Relaxed structures from a DFT study of these cases:
- the reaction Sn(dmae)* + F* + Hdmae(g) → Sn(dmae)2* + HF(g) (dmae = 2-dimethylaminoethoxide) at a top Sn atom (originally bonded to 6 F) on SnF4(001)
- the reaction Sn(dmae)2* + 2 F* → Sn vacancy + SnF2(dmae)2(g) (dmae = 2-dimethylaminoethoxide) at a top Sn atom (originally bonded to 6 F) on SnF4(001)
- the reaction Sn* + 4 F* → Sn vacancy + SnF4(g) at a top Sn atom (originally bonded to 6 F) on SnF4(001)
- the reaction Sn* + 4 F* + 2 Hdmae(g) → Sn vacancy + SnF2(dmae)2(g) + 2 HF(g) (dmae = 2-dimethylaminoethoxide) at a top Sn atom (originally bonded to 6 F) on SnF4(001)
- the etch reaction SnF4(s) + 2 Hdmae(g) → SnF2(dmae)2(g) + 2 HF(g) (dmae = 2-dimethylaminoethoxide) of bulk SnF4 (I4/mmm)
- a top Sn atom (originally bonded to 6 F) carrying 1 dmae (the surface has 1 F fewer; dmae = 2-dimethylaminoethoxide) on SnF4(001)
- a top Sn atom (originally bonded to 6 F) carrying 2 dmae (the surface has 2 F fewer; dmae = 2-dimethylaminoethoxide) on SnF4(001)

They can include metastable forms and reference structures, such as a clean host or a free molecule. Learned potentials proposed many of the starting structures, and made any amorphous part.

A slab (C8F118H20N2O2Sn30), relaxed in r2SCAN+rVV10 with the first 40 atoms held:
180
Lattice="12.8433 0 0 0.0001 12.8432 0 0 0 30" pbc="T T F"
F 6.421 -0.001 6
F 2.568 1.284 6
F 11.558 2.568 6
F 7.705 3.852 6
F 3.853 5.136 6
F 0 6.421 6
F 8.99 7.705 6
F 5.137 8.99 6
F 1.284 10.274 6
F 10.274 11.558 6
Sn 6.421 -0.001 7.871
F 4.495 0.642 7.851
F 10.916 0.641 7.852
Sn 2.568 1.284 7.872
F 0.641 1.926 7.852
F 7.064 1.926 7.851
Sn 11.558 2.568 7.872
F 3.21 3.21 7.852
F 9.632 3.211 7.852
Sn 7.705 3.852 7.872
F 5.779 4.495 7.852
F 12.201 4.494 7.852
Sn 3.852 5.137 7.872
F 1.926 5.779 7.852
F 8.348 5.779 7.852
Sn -0.001 6.421 7.871
F 4.495 7.063 7.851
F 10.916 7.063 7.852
Sn 8.99 7.705 7.872
F 0.642 8.347 7.852
F 7.063 8.348 7.852
Sn 5.137 8.989 7.872
F 3.21 9.632 7.852
F 9.633 9.632 7.852
Sn 1.284 10.274 7.872
F 5.779 10.916 7.852
F 12.201 10.916 7.852
Sn 10.274 11.558 7.872
F 1.927 12.2 7.852
F 8.348 12.2 7.852
F 6.421 -0.001 9.761
F 12.842 0.007 9.802
F 2.574 1.286 9.762
F 8.983 1.279 9.816
F 5.136 2.55 9.833
F 11.558 2.568 9.762
F 1.287 3.846 9.813
F 7.702 3.846 9.762
F 3.854 5.14 9.762
F 10.273 5.139 9.805
F 0 6.419 9.761
F 6.42 6.425 9.81
F 2.573 7.709 9.801
F 8.984 7.706 9.762
F 5.137 8.992 9.761
F 11.567 8.985 9.785
F 1.29 10.275 9.762
F 7.687 10.283 9.816
F 10.268 11.56 9.762
F 3.871 11.563 9.851
Sn 0.003 0 11.693
F 10.923 0.645 11.7
Sn 8.993 1.284 11.705
F 0.651 1.927 11.717
F 7.052 1.885 11.745
Sn 5.138 2.567 11.723
F 3.211 3.21 11.716
F 9.632 3.211 11.691
Sn 1.285 3.854 11.703
F 5.776 4.495 11.691
F 12.2 4.49 11.698
Sn 10.274 5.136 11.696
F 1.93 5.778 11.687
F 8.346 5.774 11.701
Sn 6.42 6.42 11.701
F 4.503 7.097 11.721
F 10.912 7.062 11.697
Sn 2.566 7.706 11.69
F 0.638 8.345 11.688
F 7.028 8.357 11.717
Sn 11.556 8.99 11.675
F 3.241 9.62 11.721
F 9.634 9.622 11.657
Sn 7.707 10.273 11.706
F 12.199 10.918 11.685
Sn 3.854 11.557 11.743
F 1.933 12.226 11.685
F 8.313 12.213 11.732
F 4.527 0.63 11.77
F 5.782 10.923 11.758
F 0.024 0.001 13.584
F 9.016 1.303 13.593
F 5.144 2.611 13.612
F 7.705 3.817 13.632
F 1.289 3.876 13.595
F 10.282 5.123 13.587
F 3.853 5.2 13.639
F 6.401 6.402 13.59
F 12.834 6.405 13.636
F 2.546 7.696 13.579
F 8.926 7.671 13.632
F 11.539 8.983 13.566
F 7.804 10.233 13.587
F 1.284 10.289 13.567
F 3.743 11.555 13.631
F 10.271 11.56 13.608
F 2.636 1.321 13.699
F 11.576 2.573 13.661
F 5.213 9.244 13.887
F 6.252 12.532 13.99
Sn 11.581 2.546 15.548
Sn 7.679 3.743 15.519
Sn 3.885 5.269 15.522
Sn 12.81 6.444 15.521
Sn 8.906 7.658 15.519
F 0.521 8.399 15.534
F 9.598 9.587 15.538
Sn 1.272 10.304 15.453
F 12.19 10.927 15.487
Sn 10.234 11.539 15.498
F 11.017 0.598 15.601
Sn 2.643 1.353 15.586
F 7.057 1.85 15.647
F 0.687 1.956 15.587
F 9.636 3.154 15.612
F 3.156 3.344 15.645
F 5.778 4.517 15.58
F 12.209 4.497 15.606
F 8.385 5.689 15.566
F 1.937 5.879 15.61
F 10.863 7.037 15.561
F 3.05 9.368 15.628
F 1.952 12.232 15.592
F 8.461 12.444 15.617
F 4.507 7.199 15.668
F 6.921 8.034 15.71
F 4.6 0.985 15.802
Sn 5.191 9.278 15.777
Sn 6.355 12.571 15.88
F 6.907 10.485 16.018
O 4.654 11.265 16.311
F 11.582 2.558 17.432
F 7.689 3.898 17.408
F 3.922 5.252 17.42
F 0 6.479 17.404
F 8.985 7.703 17.41
F 1.192 10.309 17.353
F 10.319 11.44 17.383
F 2.527 1.284 17.473
H 3.147 11.03 17.703
C 4.205 11.29 17.68
O 6.655 12.768 17.787
H 3.621 7.314 17.923
H 2.834 8.914 18.003
N 4.967 8.952 17.956
H 7.123 1.931 18.07
H 6.022 7.125 18.076
H 4.309 12.299 18.075
H 9.301 1.044 18.19
H 7.041 8.576 18.231
C 3.673 8.314 18.339
C 6.538 1.135 18.524
C 6.085 8.129 18.491
C 5.035 10.336 18.517
H 6.076 10.654 18.515
H 5.493 1.473 18.579
H 8.462 11.48 18.934
C 9.371 1.239 19.275
H 9.2 2.303 19.441
H 3.658 8.247 19.429
H 4.667 10.304 19.546
H 10.388 0.994 19.58
H 5.981 8.081 19.577
C 7.055 0.882 19.942
C 8.646 11.87 19.946
N 8.43 0.454 20.045
H 9.683 11.644 20.198
H 6.427 0.142 20.444
H 6.934 1.836 20.472
H 7.994 11.351 20.652

A molecule (C8F2H20N2O2Sn), relaxed in r2SCAN+rVV10:
35
C8F2H20N2O2Sn
Sn -0.14 -0.074 0.141
F -1.967 -0.808 0.078
F -0.194 -0.331 2.093
O 1.845 0.29 0.238
C 2.562 -0.887 0.464
C 2.068 -1.993 -0.469
N 0.602 -2.167 -0.306
C -0.034 -2.684 -1.531
C 0.281 -3.041 0.84
H 3.624 -0.718 0.252
H 2.486 -1.214 1.513
H 2.577 -2.948 -0.296
H 2.24 -1.676 -1.499
H 0.37 -3.671 -1.776
H 0.147 -1.989 -2.349
H -1.107 -2.751 -1.362
H -0.796 -3.028 0.997
H 0.62 -4.06 0.631
H 0.761 -2.661 1.738
O -0.304 0.52 -1.782
C -1.137 1.637 -1.895
C -0.766 2.679 -0.839
N -0.805 2.06 0.51
C -2.174 2.043 1.062
C 0.112 2.726 1.452
H -1.006 2.096 -2.882
H -2.2 1.363 -1.8
H 0.263 2.996 -1.017
H -1.423 3.556 -0.865
H -2.847 1.556 0.36
H -2.17 1.468 1.986
H -2.506 3.068 1.256
H 1.128 2.662 1.068
H -0.179 3.774 1.581
H 0.067 2.206 2.407
